Q: What does mBEEF give for InPdTiZr (P4mm) (remark: doubtful: it includes the strain energy of another functional's geometry)?
A: The ΔHf is -0.5 eV per atom.

Task: estimate the MACE-MPA-0 (machine-learned potential) result for CIn2Ti6 (P4/mmm) (remark: without LO-TO splitting).
Answer: ω_max(Γ) 393 1/cm

Q: What does PET-OMat-S (machine-learned potential) give for AlGa4InNSb5 (Cm)?
A: The lowest ω_opt(Γ) (< 0 if imaginary) is 36.63 1/cm.

Task: estimate the DFT (PBEsol) result for AlAuNiZr (P-6m2).
Answer: V/N 16 Å3/atom